First-principles data

[DFT-r2SCAN] Ba2Pd4CuGe3 [P-4m2]: number of electrons in occupied 5p states per Ba atom = 6.0, DOS-weighted average of E − EF over occupied Ba 5p states = -13.23 eV, number of electrons in occupied 4d states per Pd atom = 9.4, DOS-weighted average of E − EF over occupied Pd 4d states = -3.25 eV, number of electrons in occupied 3d states per Cu atom = 9.8, DOS-weighted average of E − EF over occupied Cu 3d states = -2.36 eV
[DFT-r2SCAN] Y4PtSe2S [P2/m, #10]: number of electrons in occupied 3p states per S atom = 4.7, DOS-weighted average of E − EF over occupied S 3p states = -5.11 eV
[r2SCAN+U] BaNpO2(PO4)·H2O [P2_1/c, #14]: number of electrons in occupied 5p states per Ba atom = 5.9, occupied Ba 5p band centre relative to the VBM = -11.28 eV, number of electrons in occupied 6d states per Np atom = 1.6, occupied Np 6d band centre relative to the VBM = -4.12 eV, number of electrons in occupied 5f states per Np atom = 3.8, occupied Np 5f band centre relative to the VBM = -1.15 eV
[DFT-r2SCAN] Hf2ZrNi3PdAs4 [Pm, #6]: number of electrons in occupied 4d states per Pd atom = 9.1, DOS-weighted average of E − EF over occupied Pd 4d states = -4.02 eV, number of electrons in occupied 4s states per As atom = 1.5, DOS-weighted average of E − EF over occupied As 4s states = -12.29 eV, number of electrons in occupied 4p states per As atom = 3.8, DOS-weighted average of E − EF over occupied As 4p states = -4.47 eV
[DFT-r2SCAN] MgIn4Sn4 intermetallic [I4/mmm, #139]: number of electrons in occupied 5p states per Sn atom = 2.5, DOS-weighted average of E − EF over occupied Sn 5p states = -3.08 eV
[r2SCAN+rVV10] V2MoTe5Se [Cm]: number of electrons in occupied 5p states per Te atom = 4.2, occupied Te 5p band centre relative to the VBM = -2.85 eV, number of electrons in occupied 4p states per Se atom = 4.4, occupied Se 4p band centre relative to the VBM = -3.30 eV
[DFT-r2SCAN] Co2ZnGa intermetallic [P4/mmm, #123]: number of electrons in occupied 3d states per Co atom = 8.0, DOS-weighted average of E − EF over occupied Co 3d states = -1.66 eV, number of electrons in occupied 3d states per Zn atom = 9.9, DOS-weighted average of E − EF over occupied Zn 3d states = -7.17 eV, number of electrons in occupied 4s states per Ga atom = 1.2, DOS-weighted average of E − EF over occupied Ga 4s states = -7.45 eV
[DFT-r2SCAN] ZnSi2P3 [Imm2]: number of electrons in occupied 3d states per Zn atom = 10, DOS-weighted average of E − EF over occupied Zn 3d states = -8.16 eV, number of electrons in occupied 3p states per Si atom = 2.5, number of electrons in occupied 3p states per P atom = 3.9, DOS-weighted average of E − EF over occupied P 3p states = -4.80 eV
[DFT-r2SCAN] SrGa2(P2O7)2 [P-1, #2]: number of electrons in occupied 2p states per O atom = 5.0, occupied O 2p band centre relative to the VBM = -2.78 eV
[DFT-r2SCAN] Rh(SO4)F [P-1, #2]: number of electrons in occupied 2p states per F atom = 5.5, occupied F 2p band centre relative to the VBM = -4.87 eV
[DFT-r2SCAN] Mg4Cu3Au intermetallic [P4/mmm, #123]: number of electrons in occupied 3d states per Cu atom = 9.9, DOS-weighted average of E − EF over occupied Cu 3d states = -3.12 eV, number of electrons in occupied 5d states per Au atom = 9.8, DOS-weighted average of E − EF over occupied Au 5d states = -5.37 eV
[DFT-r2SCAN] Sc8GeAs3Te4 [R-3m, #166]: number of electrons in occupied 4s states per As atom = 1.6, DOS-weighted average of E − EF over occupied As 4s states = -11.50 eV, number of electrons in occupied 4p states per As atom = 4.1, DOS-weighted average of E − EF over occupied As 4p states = -3.41 eV, number of electrons in occupied 5s states per Te atom = 1.7, DOS-weighted average of E − EF over occupied Te 5s states = -12.37 eV
[DFT-r2SCAN] Y3Zn3In2 [Cmcm]: number of electrons in occupied 4d states per Y atom = 2.2, DOS-weighted average of E − EF over occupied Y 4d states = -1.65 eV, number of electrons in occupied 3d states per Zn atom = 9.9, DOS-weighted average of E − EF over occupied Zn 3d states = -7.28 eV, number of electrons in occupied 5s states per In atom = 1.3, DOS-weighted average of E − EF over occupied In 5s states = -5.87 eV
[r2SCAN+rVV10] RbK2Hg2Br7 (rubidium potassium mercury bromide) [I4/mmm, #139]: number of electrons in occupied 4p states per Rb atom = 6.0, occupied Rb 4p band centre relative to the VBM = -9.96 eV, number of electrons in occupied 3p states per K atom = 6.0, occupied K 3p band centre relative to the VBM = -12.88 eV, number of electrons in occupied 5d states per Hg atom = 10, occupied Hg 5d band centre relative to the VBM = -6.05 eV
[DFT-r2SCAN] CoGaAl2 intermetallic [Cmcm, #63]: number of electrons in occupied 3p states per Al atom = 2.2, DOS-weighted average of E − EF over occupied Al 3p states = -4.46 eV
[DFT-r2SCAN] LiAcCd2O4 (lithium actinium cadmium oxide) [Cmcm, #63]: number of electrons in occupied 4d states per Cd atom = 9.9, occupied Cd 4d band centre relative to the VBM = -6.67 eV, number of electrons in occupied 6d states per Ac atom = 1.2, occupied Ac 6d band centre relative to the VBM = -2.64 eV, number of electrons in occupied 5f states per Ac atom = 0.5, occupied Ac 5f band centre relative to the VBM = -2.26 eV
[DFT-r2SCAN] La4AuN2 (lanthanum gold nitride) [Cmcm, #63]: number of electrons in occupied 5d states per La atom = 1.8, DOS-weighted average of E − EF over occupied La 5d states = -1.95 eV, number of electrons in occupied 4f states per La atom = 0.2, DOS-weighted average of E − EF over occupied La 4f states = -2.04 eV, number of electrons in occupied 5d states per Au atom = 9.5, DOS-weighted average of E − EF over occupied Au 5d states = -4.97 eV
[r2SCAN+rVV10] Cu3P4S3I3 [Pnma, #62]: number of electrons in occupied 3d states per Cu atom = 9.8, occupied Cu 3d band centre relative to the VBM = -1.96 eV, number of electrons in occupied 3p states per P atom = 3.2, number of electrons in occupied 3p states per S atom = 4.3, number of electrons in occupied 5p states per I atom = 5.5, occupied I 5p band centre relative to the VBM = -2.83 eV
[r2SCAN+rVV10] (Br5)(AsF6) [C2/c, #15]: number of electrons in occupied 2p states per F atom = 5.6, occupied F 2p band centre relative to the VBM = -3.94 eV
[DFT-r2SCAN] Ag2ZnGa5 intermetallic [C2/m, #12]: number of electrons in occupied 4d states per Ag atom = 9.7, DOS-weighted average of E − EF over occupied Ag 4d states = -5.42 eV, number of electrons in occupied 3d states per Zn atom = 10, DOS-weighted average of E − EF over occupied Zn 3d states = -7.75 eV, number of electrons in occupied 4s states per Ga atom = 1.3, DOS-weighted average of E − EF over occupied Ga 4s states = -5.96 eV
[DFT-r2SCAN] Nb5VMn4 intermetallic [P4/mmm, #123]: number of electrons in occupied 4d states per Nb atom = 4.3, DOS-weighted average of E − EF over occupied Nb 4d states = -2.59 eV, number of electrons in occupied 3d states per V atom = 3.9, DOS-weighted average of E − EF over occupied V 3d states = -1.53 eV, number of electrons in occupied 3d states per Mn atom = 5.9, DOS-weighted average of E − EF over occupied Mn 3d states = -1.87 eV
[r2SCAN+U] Cu3GeO4 [I-42m, #121]: number of electrons in occupied 2p states per O atom = 5.1, DOS-weighted average of E − EF over occupied O 2p states = -4.88 eV
[r2SCAN+rVV10] Sb3O2S3 [I4/mmm, #139]: number of electrons in occupied 3p states per S atom = 4.5, DOS-weighted average of E − EF over occupied S 3p states = -3.73 eV
[r2SCAN+rVV10] C15H12ClN3O5 [P2_1, #4]: number of electrons in occupied 2p states per N atom = 2.8, occupied N 2p band centre relative to the VBM = -6.86 eV, number of electrons in occupied 3p states per Cl atom = 5.1, occupied Cl 3p band centre relative to the VBM = -3.77 eV